Simulation summary

At the LAK ΔSCF on r²SCAN geometries level, a Zn atom (neighbours O at 1.89, 1.90, 1.95 and 2.27 Å; nearest metal Zn at 2.97 Å; 2.9 Å from the defect) at interstitial H (charge +1; as a hydroxyl; nearest metals Ga at 2.4 Å, Zn at 2.5 Å, Zn at 2.6 Å, In at 2.9 Å and Zn at 2.9 Å) in amorphous InGaZnO4 cooled from the melt at 270 K/ps (remark: not checked against measurements; a learned potential made the glass; includes a lasting rearrangement of the glass; without the cell's charged background, about 0.2 eV higher per unit of positive charge) shows a core-level Zn 2p binding-energy shift (relative to its element's mean in the defect-free film) of 0.20 eV.